Simulation summary

1. Y<sub>4</sub>C<sub>4</sub>I<sub>3</sub> in C2/m: r²SCAN+rVV10 mean plasma frequency within the layers 3.52 eV
2. Ra<sub>2</sub>Cd<sub>6</sub>As<sub>5</sub> in R-3m: r²SCAN+rVV10, for the best-conducting or the mean polarisation (remark: above a zero of ε1 at 0.91 eV that is too damped to count) energy of the lowest plasmon for the best-conducting or the mean polarisation 10.12 eV
3. BiInSe<sub>2</sub>I in R3m: r²SCAN+rVV10 density 6.21 g/cm³, energy above competing phases 14 meV/atom, cohesive energy 2.95 eV/atom
4. Mg2Ag2Al in I4mm: r²SCAN, from the optical spectrum plasma energy of the free electrons 6.49 eV
5. CsPtAg in P4/mmm: r²SCAN volume 38.1 Å³/atom
6. CdBeSi2O6 in C222: r²SCAN (remark: without LO-TO splitting) highest zone-center phonon frequency 1065 cm-1
7. CsPt<sub>3</sub>TlPb<sub>3</sub> in R-3m: r²SCAN net magnetic moment 0.00 μB/atom
8. Ba<sub>2</sub>SnBi<sub>2</sub> in Immm: r²SCAN+rVV10, from the optical spectrum plasma energy of the free electrons 3.17 eV
9. ZnSO4 in I-4: r²SCAN computed band gap 5.33 eV
10. TlNbS3 in Pnma: r²SCAN+rVV10 density-of-states mass of the electrons 1.60 mₑ, electron mass in the lightest direction 0.40 mₑ, electron mass in the heaviest direction 2.47 mₑ, electrons' distance to the next band at their edge 0.19 eV, density-of-states mass of the holes 1.79 mₑ, hole mass in the lightest direction 1.11 mₑ
11. CsNa<sub>2</sub>As in Fm-3m: r²SCAN+rVV10 net magnetic moment 0.00 μB/atom
12. CdSb8As in R3m: r²SCAN+rVV10 net magnetic moment 0.00 μB/atom